Computed values

MACE-MPA-0+D3(BJ) (machine-learned potential) predicts that monoclinic In₃GaSe₄ [#6] has a volume of 28.8 Å³/atom.

PET-OMat-S (machine-learned potential) predicts that cubic Pb₄Te₃S [#221] has an energy of formation of -0.40 eV/atom.

GGA-PBEsol gives a 2D sheet of Ge₃H an ionization energy of 4.45 eV.

MACE-MPA-0 (machine-learned potential) gives the neutral point defect v_Y (site 2 of 3) in trigonal LaY₃O₆ [#156] (30-atom cell, chemical potentials of the pure elements) a defect formation energy of 11.72 eV.

GGA-PBEsol predicts that CoNiCu2 [P4mm] (under -3.6% of biaxial strain in the (001) plane) has a density of states within about 0.4 eV of the Fermi level of 0.794 states/eV per atom, a spin polarisation near the Fermi level of -47.03 % and a largest spin moment on one atom of 1.508 μB.

GGA-PBEsol predicts that the (112̄0) rhombohedral In₃Ga₂P₂As₃ surface [#160] (8.3-Å-thick slab) has a surface energy of 0.61 J/m2.

GGA-PBEsol gives a neutral Se vacancy in Cd2SSe [P-4m2] (under +1.5% of biaxial strain in the (001) plane, 32-atom cell, from the pure elements) a defect formation energy of 2.78 eV.

LDA gives the (010) surface of SnGeTe2 [Cm] (4.3 Å film) a calculated smallest direct gap of 0.572 eV.